* In6GaAs7 (space group P1), tellurium replacing arsenic (TeAs) (site 3 of 4), on 1 of 14 sublattice sites: LDA (remark: doubtful: it includes the strain energy of another functional's geometry) energy of substitution 0.40 eV
* Bi2Fe4O9 (space group Pbam), cadmium replacing bismuth (CdBi), on 1 of 4 sublattice sites: r2SCAN (remark: not the ground state) lattice parameter a 7.990 angstrom, length of lattice vector b 8.386 angstrom, lattice parameter c 6.058 angstrom, average distance from the dopant site to its 4 nearest neighbors 2.229 angstrom, ΔV_atom/V_atom -1.378 %
* CrSeBr (space group P3m1), sheet, 1 layer: LDA maximum local spin moment 2.848 μB, spin-orbit-induced magnetic anisotropy energy (positive for an easy axis) -0.004 meV/atom, magnetocrystalline anisotropy constant times film thickness, K·t (positive for an easy axis) -0.020 mJ/m², orbital magnetic moment of the most magnetic element 0.010 μB
* NbPd2 (space group Immm), bismuth replacing niobium (BiNb), on 1 of 9 sublattice sites: PBEsol energy of substitution 1.56 eV
* Pd7Au (space group Fm-3m), nickel replacing palladium (NiPd) (next to 2 Au and 10 Pd), on 1 of 28 sublattice sites: r2SCAN (remark: doubtful) net μ_spin per cell 11.19 μB
* MoPt (space group Pmma): r2SCAN volume per atom 15.2 Å³ per atom
* AgHg2AlSe4 (space group I-42m), gallium replacing mercury (GaHg), on 1 of 8 sublattice sites: r2SCAN lattice parameter a 6.097 angstrom, lattice parameter c 11.55 angstrom, average distance from the dopant site to its 4 nearest neighbors 2.467 angstrom, ΔV_atom/V_atom -0.587 %
* orthorhombic SnSe (space group Pnma), atomically thin sheet, 1L: r2SCAN+rVV10 average electron effective mass 0.17 m_0